Simulation summary

According to transition-state theory on ωB97M-V//r²SCAN+rVV10, the reaction O-[C4H12NSi]* + Hf(MeCp)2Me2 → O-Hf(MeCp)2Me* + [C4H12NSi]Me (Hf(MeCp)2Me2 = dimethylbis(methylcyclopentadienyl)hafnium) at a full inhibitor layer of bis(dimethylamino)dimethylsilane (bound by SiMe2(NMe2)2 + H* → SiC4H12N* + C2H7N; 2.1 per nm²) on a-SiO2 slab with 4.1 surface OH per nm² (1.45 nm² cell, gas at 10 Pa) (remark: not checked against measurements; a higher saddle may lie on the way; from a constrained structure, not a true saddle; one patch of a glass that a learned potential made; the slab has a lower form; with estimated vibrations) has a common logarithm of the net per-site reaction rate in s⁻¹ at 150 °C, competition from other reactions ignored of -25.4, a common logarithm of the net per-site reaction rate in s⁻¹ at 250 °C, competition from other reactions ignored of -21.1 and a common logarithm of the net per-site reaction rate in s⁻¹ at 350 °C, competition from other reactions ignored of -18.2.
At the transition-state theory on r²SCAN+rVV10 level, the reaction Ru(EtCp)2 → C14H17Ru* + H* (by C-H scission; Ru(EtCp)2 = bis(ethylcyclopentadienyl)ruthenium) at a full inhibitor layer of methanethiol (bound by MeSH → CH3S* + ½ H2; 6.3 per nm²) on clean Ru(0001) (1.57 nm² cell, gas at 10 Pa) (remark: not checked against measurements; a spectator ligand has slipped on or left its metal; assumes that the H is carried off; the inhibitors move aside, over an unknown barrier; with estimated vibrations) shows a common logarithm of the net per-site reaction rate in s⁻¹ at 150 °C, competition from other reactions ignored of -30.8, a common logarithm of the net per-site reaction rate in s⁻¹ at 250 °C, competition from other reactions ignored of -25.2 and a common logarithm of the net per-site reaction rate in s⁻¹ at 350 °C, competition from other reactions ignored of -21.4.
According to transition-state theory on HSE06-D3(BJ)//r²SCAN+rVV10, the reaction MoO2(acac)* + H2 → MoHO(OH)(acac)* on β-Si3N4(0001) with 6.0 OH and 6.0 NH per nm², carrying the product of O-H* + MoO2(acac)2 → O-MoO2(acac)* + Hacac (1.50 nm² cell, gas at 10 Pa) (remark: not checked against measurements; the product can fall back, so it assumes a further step that takes 1 s; the slab has a lower form; with estimated vibrations) has a common logarithm of the net per-site reaction rate in s⁻¹ at 150 °C, competition from other reactions ignored of -16.5, a common logarithm of the net per-site reaction rate in s⁻¹ at 250 °C, competition from other reactions ignored of -14.8, a common logarithm of the net per-site reaction rate in s⁻¹ at 350 °C, competition from other reactions ignored of -14.3 and a common logarithm of the net per-site reaction rate in s⁻¹ at 450 °C, competition from other reactions ignored of -14.0.